- LiMg4PdAu2 (R-3m): r2SCAN absorptive part of the interband relative permittivity at 0.5 eV 110, absorptive part of the interband relative permittivity at 0.75 eV 66, absorptive part of the interband relative permittivity at 1 eV 46, absorptive part of the interband relative permittivity at 1.25 eV 21, absorptive part of the interband relative permittivity at 1.5 eV 13, absorptive part of the interband relative permittivity at 2 eV 6.2
- Ce4MoO10 (R-3m): r²SCAN+U shifted to the HSE06 gap long-wavelength index of refraction 2.55, high-frequency dielectric constant 6.52, index of refraction at 589 nm 2.76, Δn (long-wavelength limit) 0.022, birefringence at 589 nm 0.032, lowest photon energy with direct absorption coefficient α_dir ≥ 1 μm⁻¹ 1.68 eV